{"formula": "Zr(NMe2)4 adsorbed on bare β-Si3N4(0001)", "case": "molecularly adsorbed at 0.67 per nm²", "xc": "r2SCAN+rVV10", "remark": "partly dissociated, with a bond stretched by over 18%; the surface is metastable, as it has a lower form", "shortest Zr-N bond length between adsorbate and surface [angstrom]": 2.35, "shortest N-Si bond length between adsorbate and surface [angstrom]": 1.79, "largest adsorption-induced change in Zr-N bond length [angstrom]": 0.440, "largest adsorption-induced change in C-N bond length [angstrom]": 0.047, "largest adsorption-induced change in C-H bond length [angstrom]": -0.019}